Computed values

Within PET-MAD-S 1.6 (machine-learned potential), Zn6CuRuSr2 (C2/m, no. 12) is found to have a shear modulus (Hill average) of 21.41 GPa, a Young's modulus (Hill average) of 57.72 GPa, a Poisson's ratio (Hill average) of 0.348, a longitudinal speed of sound in a polycrystal of 3.932 km/s, a transverse speed of sound in a polycrystal of 1.897 km/s and an elastic Debye temperature of 232.2 K.
Within MACE-MPA-0 (machine-learned potential), Ru3GaC (Pm-3m) (on the lattice of Co3GaC) is found to have a shear modulus (Hill average) of 251.6 GPa, a Young's modulus (Hill average) of 676.6 GPa, an elastic constant C11 of 1193 GPa, an elastic constant C12 of 493.9 GPa, an elastic constant C44 of 201.3 GPa and a Poisson's ratio (Hill average) of 0.345.
Al7P4Sb3 (R3m, no. 160) was studied in MACE-MPA-0 (machine-learned potential), where its shear modulus (Hill average) equals 31.16 GPa, its Young's modulus (Hill average) equals 81.89 GPa, its elastic constant C11 equals 119.0 GPa, its elastic constant C12 equals 50.33 GPa, its elastic constant C13 equals 47.47 GPa and its elastic constant C33 equals 132.3 GPa.
Within PET-OMat-S (machine-learned potential), PdO2F (C2221, no. 20) (same cell size and shape as NiO2F) is found to have a shear modulus (Hill average) of 32.52 GPa, a Young's modulus (Hill average) of 90.12 GPa, a Poisson's ratio (Hill average) of 0.386, a longitudinal speed of sound in a polycrystal of 5.358 km/s, a transverse speed of sound in a polycrystal of 2.312 km/s and an elastic Debye temperature of 352.4 K.
Within PET-OMat-S (machine-learned potential), Ni5Pt6Si (Cmmm, no. 65) is found to have a shear modulus (Hill average) of 70.55 GPa, a Young's modulus (Hill average) of 190.8 GPa, a Poisson's ratio (Hill average) of 0.352, a longitudinal speed of sound in a polycrystal of 4.474 km/s, a transverse speed of sound in a polycrystal of 2.136 km/s and an elastic Debye temperature of 301.5 K.
AuTa4C2Sb (P-6m2, no. 187) was studied in PET-MAD-S 1.6 (machine-learned potential), where its shear modulus (Hill average) equals 64.46 GPa, its Young's modulus (Hill average) equals 173.8 GPa, its elastic constant C11 equals 269.4 GPa, its elastic constant C12 equals 128.9 GPa, its elastic constant C13 equals 156.1 GPa and its elastic constant C33 equals 304.0 GPa.
Within PET-MAD-S 1.6 (machine-learned potential), CdAuKS2 (P2/c, no. 13) is found to have a shear modulus (Hill average) of 9.89 GPa, a Young's modulus (Hill average) of 26.14 GPa, a Poisson's ratio (Hill average) of 0.321, a longitudinal speed of sound in a polycrystal of 2.677 km/s, a transverse speed of sound in a polycrystal of 1.375 km/s and an elastic Debye temperature of 154.4 K.
Zr4As3O (Cmmm, no. 65) was studied in SevenNet-l3i5 (machine-learned potential), where its shear modulus (Hill average) equals 36.26 GPa, its Young's modulus (Hill average) equals 99.02 GPa, its Poisson's ratio (Hill average) equals 0.365, its longitudinal speed of sound in a polycrystal equals 5.071 km/s, its transverse speed of sound in a polycrystal equals 2.336 km/s and its elastic Debye temperature equals 294.1 K.
Fe6TiGe6 (Immm, no. 71) was studied in MACE-MPA-0 (machine-learned potential), where its shear modulus (Hill average) equals 87.96 GPa, its Young's modulus (Hill average) equals 220.1 GPa, its Poisson's ratio (Hill average) equals 0.251, its longitudinal speed of sound in a polycrystal equals 5.846 km/s, its transverse speed of sound in a polycrystal equals 3.369 km/s and its elastic Debye temperature equals 467.8 K.
SnCuSb (F-43m, no. 216) was studied in vdW-DF-cx, where its shear modulus (Hill average) equals 11.76 GPa, its Young's modulus (Hill average) equals 33.31 GPa, its elastic constant C11 equals 113.1 GPa, its elastic constant C12 equals 43.26 GPa, its elastic constant C44 equals 4.47 GPa and its Poisson's ratio (Hill average) equals 0.417.
Within MEAM (force field), CoFe14Mn (Cmmm, no. 65) is found to have a shear modulus (Hill average) of 83.37 GPa, a Young's modulus (Hill average) of 216.2 GPa, a Poisson's ratio (Hill average) of 0.297, a longitudinal speed of sound in a polycrystal of 6.034 km/s, a transverse speed of sound in a polycrystal of 3.243 km/s and an elastic Debye temperature of 474.5 K.
HgCu2GeS2Se2 (Fmm2, no. 42) was studied in SevenNet-0 (machine-learned potential), where its shear modulus (Hill average) equals 16.98 GPa, its Young's modulus (Hill average) equals 46.55 GPa, its Poisson's ratio (Hill average) equals 0.370, its longitudinal speed of sound in a polycrystal equals 3.764 km/s, its transverse speed of sound in a polycrystal equals 1.708 km/s and its elastic Debye temperature equals 204.0 K.
ScKTe4 (P4/nbm, no. 125) was studied in r2SCAN, where its shear modulus (Hill average) equals 18.21 GPa, its Young's modulus (Hill average) equals 45.69 GPa, its elastic constant C11 equals 67.87 GPa, its elastic constant C12 equals 47.42 GPa, its elastic constant C13 equals 9.95 GPa and its elastic constant C33 equals 38.53 GPa.
Y8Pd (P-62m) was studied in SevenNet-l3i5 (machine-learned potential), where its shear modulus (Hill average) equals 12.42 GPa, its Young's modulus (Hill average) equals 34.08 GPa, its elastic constant C11 equals 60.06 GPa, its elastic constant C12 equals 36.52 GPa, its elastic constant C13 equals 35.97 GPa and its elastic constant C33 equals 63.63 GPa.
Within PET-OMat-S (machine-learned potential), Au3CuEu2Si4 (C222, no. 21) is found to have a shear modulus (Hill average) of 45.41 GPa, a Young's modulus (Hill average) of 117.6 GPa, a Poisson's ratio (Hill average) of 0.295, a longitudinal speed of sound in a polycrystal of 4.069 km/s, a transverse speed of sound in a polycrystal of 2.195 km/s and an elastic Debye temperature of 274.0 K.
Ba3SiO (Imma) was studied in r2SCAN, where its shear modulus (Hill average) equals 15.22 GPa, its Young's modulus (Hill average) equals 40.70 GPa, its Poisson's ratio (Hill average) equals 0.337, its longitudinal speed of sound in a polycrystal equals 3.549 km/s and its transverse speed of sound in a polycrystal equals 1.760 km/s.
TaSi7C8 (P3m1, no. 156) was studied in PET-OMat-S (machine-learned potential), where its shear modulus (Hill average) equals 122.9 GPa, its Young's modulus (Hill average) equals 306.9 GPa, its elastic constant C11 equals 431.1 GPa, its elastic constant C12 equals 101.8 GPa, its elastic constant C13 equals 70.93 GPa and its elastic constant C33 equals 485.4 GPa.
Within rigid-ion Morse (force field), pseudobrookite TiSc2O5 is found to have a shear modulus (Hill average) of 70.68 GPa, a Young's modulus (Hill average) of 187.1 GPa, a Poisson's ratio (Hill average) of 0.324, a longitudinal speed of sound in a polycrystal of 8.734 km/s, a transverse speed of sound in a polycrystal of 4.460 km/s and an elastic Debye temperature of 637.3 K.
Co2ZrHfB6 (C2/m, no. 12) was studied in MACE-MPA-0 (machine-learned potential), where its shear modulus (Hill average) equals 165.2 GPa, its Young's modulus (Hill average) equals 410.8 GPa, its Poisson's ratio (Hill average) equals 0.243, its longitudinal speed of sound in a polycrystal equals 7.733 km/s, its transverse speed of sound in a polycrystal equals 4.505 km/s and its elastic Debye temperature equals 709.3 K.
Within PBEsol, niobyl arsenate (P4/nmm, no. 129) is found to have a shear modulus (Hill average) of 53.49 GPa, a Young's modulus (Hill average) of 137.2 GPa, an elastic constant C11 of 249.5 GPa, an elastic constant C12 of 61.28 GPa and an elastic constant C13 of 62.25 GPa.
HgHf2C (Cmcm, no. 63) was studied in PET-OMAD-S (machine-learned potential), where its shear modulus (Hill average) equals 73.11 GPa, its Young's modulus (Hill average) equals 185.5 GPa, its Poisson's ratio (Hill average) equals 0.269, its longitudinal speed of sound in a polycrystal equals 4.020 km/s, its transverse speed of sound in a polycrystal equals 2.261 km/s and its elastic Debye temperature equals 294.0 K.
Pt4Zr3Sb2As2 (I-42m, no. 121) was studied in MACE-MPA-0 (machine-learned potential), where its shear modulus (Hill average) equals 34.11 GPa, its Young's modulus (Hill average) equals 92.97 GPa, its elastic constant C11 equals 155.3 GPa, its elastic constant C12 equals 82.51 GPa, its elastic constant C13 equals 100.7 GPa and its elastic constant C33 equals 138.9 GPa.
Within PET-OMAD-S (machine-learned potential), W4V3 (R-3, no. 148) is found to have a shear modulus (Hill average) of 74.49 GPa, a Young's modulus (Hill average) of 202.8 GPa, an elastic constant C11 of 339.3 GPa, an elastic constant C12 of 191.8 GPa, an elastic constant C13 of 199.4 GPa and an elastic constant C33 of 334.2 GPa.
Au4MnNb5 (P4/mmm, no. 123) was studied in PET-OMat-S (machine-learned potential), where its shear modulus (Hill average) equals 50.68 GPa, its Young's modulus (Hill average) equals 138.8 GPa, its elastic constant C11 equals 247.7 GPa, its elastic constant C12 equals 136.4 GPa, its elastic constant C13 equals 144.4 GPa and its elastic constant C33 equals 251.9 GPa.
TlGaRu4Sc2 (P4/mmm, no. 123) was studied in PET-MAD-S 1.6 (machine-learned potential), where its shear modulus (Hill average) equals 62.23 GPa, its Young's modulus (Hill average) equals 166.1 GPa, its elastic constant C11 equals 246.1 GPa, its elastic constant C12 equals 122.0 GPa, its elastic constant C13 equals 128.5 GPa and its elastic constant C33 equals 254.3 GPa.
Within PET-OMat-S+D3(BJ) (machine-learned potential), In2Ga2AlSb5 (C2221) is found to have a shear modulus (Hill average) of 23.22 GPa, a Young's modulus (Hill average) of 59.73 GPa, a highest zone-centre vibration of the computed cell of 318.6 cm⁻¹, an energy relative to the I-4m2 order of -2.511 meV/atom, a Poisson's ratio (Hill average) of 0.286 and a Vickers hardness (empirical estimate) of 3.507 GPa.
C3H5AuClN (P21/m, no. 11) was studied in MACE-MPA-0+D3(BJ) (machine-learned potential) (remark: doubtful: it relaxed to a cell whose proportions differ from the given one's by over 8%), where its shear modulus (Hill average) equals 5.29 GPa, its Young's modulus (Hill average) equals 14.20 GPa and its Poisson's ratio (Hill average) equals 0.342.
Within PET-OMat-S (machine-learned potential), Ru4OsCrTa6 (Immm, no. 71) is found to have a shear modulus (Hill average) of 47.03 GPa, a Young's modulus (Hill average) of 132.5 GPa, a Poisson's ratio (Hill average) of 0.409, a longitudinal speed of sound in a polycrystal of 4.487 km/s, a transverse speed of sound in a polycrystal of 1.761 km/s and an elastic Debye temperature of 236.8 K.
Within Stillinger-Weber (force field), ordered Cd0.125Zn0.875Te (R3m, no. 160) is found to have a shear modulus (Hill average) of 20.20 GPa, a Young's modulus (Hill average) of 53.45 GPa, an elastic constant C11 of 81.36 GPa, an elastic constant C12 of 37.67 GPa, an elastic constant C13 of 34.22 GPa and an elastic constant C33 of 78.87 GPa.
Ru3Hf3GeSi2 (P-62m, no. 189) was studied in SevenNet-0 (machine-learned potential), where its shear modulus (Hill average) equals 42.76 GPa, its Young's modulus (Hill average) equals 119.2 GPa, its elastic constant C11 equals 253.8 GPa, its elastic constant C12 equals 157.1 GPa, its elastic constant C13 equals 170.4 GPa and its elastic constant C33 equals 201.8 GPa.
Sr2Ir4CuSb3 (P-4m2) was studied in SevenNet-l3i5 (machine-learned potential), where its shear modulus (Hill average) equals 26.38 GPa, its Young's modulus (Hill average) equals 73.41 GPa, its elastic constant C11 equals 145.7 GPa, its elastic constant C12 equals 71.95 GPa, its elastic constant C13 equals 111.8 GPa and its elastic constant C33 equals 165.2 GPa.
Pd8CeLa3Cd4 (R-3m, no. 166) was studied in PET-OMat-S (machine-learned potential), where its shear modulus (Hill average) equals 25.21 GPa, its Young's modulus (Hill average) equals 67.14 GPa, its elastic constant C11 equals 115.9 GPa, its elastic constant C12 equals 61.68 GPa, its elastic constant C13 equals 44.82 GPa and its elastic constant C33 equals 80.81 GPa.